Simulation summary

Within r²SCAN+rVV10, ordered Cs$_{0.5}$K$_{0.5}$EuBi (space group P4mm) is found to have a mean net atomic charge of Cs from Bader analysis of 0.66 e, a mean net atomic charge of K from Bader analysis of 0.77 e, a mean net atomic charge of Eu from Bader analysis of 1.18 e and a mean net atomic charge of Bi from Bader analysis of -1.89 e.
Within r2SCAN, Fe2CoPd5 (space group Pbam) is found to have an electric field gradient V$_{zz}$ at Fe of -0.37 ×10²¹ V/m², an EFG asymmetry (Fe) of 0.63, an electric field gradient V$_{zz}$ at Co of -1.22 ×10²¹ V/m², an EFG asymmetry (Co) of 0.77, a magnitude of e²qQ/h at the Co site of 12.4 MHz and a highest NQR transition frequency for Co of 2.49 MHz.